[harmonic transition-state theory on optB88-vdW//rev-vdW-DF2] the reaction RuCl4* + Si(CH3)3* → RuCl3* + SiCl(CH3)3* on Ru(0001) (remark: the same calculation in rev-vdW-DF2 missed its lab check on barriers; close to its periodic image, so may depend on the cell's size; the barrier may be too low, as DFT didn't follow the whole path; only an estimate, as no saddle converged): log10 of the forward rate constant in s⁻¹ (200 °C, per site at unit coverages) = -8.7, log10 of the forward rate constant in s⁻¹ (300 °C, per site at unit coverages) = -4.4, log10 of the forward rate constant in s⁻¹ (400 °C, per site at unit coverages) = -1.3, log10 of the backward rate constant in s⁻¹ (300 °C, per site at unit coverages) = 1.6
[harmonic transition-state theory on r2SCAN+rVV10//rev-vdW-DF2] *CH2CHCHC → *CHCHCHC + *H over Mo(110) (remark: the same calculation in rev-vdW-DF2 missed its lab check on barriers): log10 of the forward rate constant in s⁻¹ (200 °C) = 10.7, log10 of the forward rate constant in s⁻¹ (300 °C) = 11.1, log10 of the forward rate constant in s⁻¹ (400 °C) = 11.5, log10 of the backward rate constant in s⁻¹ (300 °C, per site at unit coverages) = 4.3